formula  space group  system  method  remark  electron affinity [eV]
(110) zircon-type lutetium vanadate surface  I4$_1$/amd  10.0 Å thick film  BLYP  -  4.5
gallium aluminum nitride (GaAlN$_2$)  R3m  (11-20) slab, 9.4 Å thick film  LAK  -  3.3
thallium yttrium sulfide (TlYS$_2$)  R-3m  (11-20) slab, 7.9 Å thick film  LDA  -  3.3
(010) Ge$_2$SiN$_4$ surface  P2$_1$/m  6.0 Å thick film  PBEsol  -  4.8
hafnium titanate (HfTiO$_4$)  I-4m2  (100) slab, 7.8 Å thick film  PBEsol  -  3.8
orthorhombic MgSiN2  Pna21  (100) surface, 5.3 Å film  PBE  -  2.5
(110) thortveitite-type cadmium pyrovanadate surface  -  16.6 Å thick film  PBE0  -  3.8
In$_4$Te$_2$SeS  Cm  2D sheet, 2-layer stack  rev-vdW-DF2  doubtful  4.6